Formula & System & Method & Remark & ¹⁷O QCC (C_Q) [MHz] & Electric-field-gradient (EFG) asymmetry η \\
\hline
low-density a-InGaZnO₄ (ρ = 5.53 g/cm³) & O atom (bonded to 2 In and 1 Ga; 2.38 Å from the defect) at an O vacancy (charge 0; the missing O was bonded to 1 In, 2 Ga and 1 Zn; nearest metals Zn at 1.5 Å, Ga at 1.7 Å, Ga at 2.3 Å, In at 2.4 Å and Ga at 3.7 Å) & r²SCAN & such values missed their lab check; a learned potential made the glass & 5.83 & 0.30 \\